At the DFT-r2SCAN level, tetragonal ordered MgW0.5Mo0.5 (space group P4mm, No. 99) shows a formation energy per atom of 0.28 eV per atom.
According to vdW-DF3-opt2, trigonal ordered PtS1.5Te0.5 (space group P3m1, No. 156) has a formation energy per atom of -0.39 eV per atom.
According to BEEF-vdW, trigonal KPtAu3C6N6 (space group P312, No. 149) (remark: doubtful: a missing or small moment may come from starting with too little spin, or none) has a formation energy per atom of 0.29 eV per atom.
According to SevenNet-l3i5 (machine-learned potential), triclinic ordered Ba0.5Sr0.25Ca0.25Se0.75S0.25 (space group P1, No. 1) has a formation energy per atom of -2.04 eV per atom.
At the DFT (LDA) level, monoclinic IrSnS4 (space group P2/m, No. 10) (remark: doubtful: it includes the strain energy of another functional's geometry) shows a formation energy per atom of -0.53 eV per atom.
At the DFT-PBEsol level, Ca3Ga4Sn2 (space group C2/m) shows a formation energy per atom of -0.51 eV per atom.
At the rev-vdW-DF2 level, ZnAg2C2O6 (space group P-3) shows a formation energy per atom of -1.07 eV per atom.
At the SCAN+rVV10 level, rhombohedral AuTePSe (space group R3m, No. 160) shows a formation energy per atom of 0.16 eV per atom.
According to DFT (LDA), orthorhombic Zr3W3Ir2 (space group Pmm2, No. 25) (remark: doubtful: it includes the strain energy of another functional's geometry) has a formation energy per atom of -0.24 eV per atom.
According to MS-PBEl, trigonal Pt7Ni2 (space group P-31m, No. 162) (FM state) (remark: doubtful: it includes the strain energy of another functional's geometry) has a formation energy per atom of -0.11 eV per atom.
At the DFT-r2SCAN level, rhombohedral ordered Mg0.8Zn0.2Se (space group R-3m, No. 166) shows a formation energy per atom of -1.27 eV per atom.
According to DFT-PBEsol, thortveitite-type Mg2As2O7 (space group C2/m, No. 12) has a formation energy per atom of -1.93 eV per atom.
According to DFT-r2SCAN, Cs2USe4 (space group I4/mmm) has a formation energy per atom of -1.39 eV per atom.
According to DFT-r2SCAN, tetragonal ordered NiGe0.5Si0.5 (space group P4/nmm, No. 129) has a formation energy per atom of -0.28 eV per atom.
According to MACE-MPA-0 (machine-learned potential), monoclinic Ca2Sc2O5 (space group C2/m, No. 12) has a formation energy per atom of -3.38 eV per atom.
At the SevenNet-l3i5 (machine-learned potential) level, orthorhombic ordered GeS0.5Te0.5 (space group Pmc21, No. 26) (remark: doubtful: it relaxed to a cell whose proportions differ from the given one's by over 8%) shows a formation energy per atom of -0.13 eV per atom.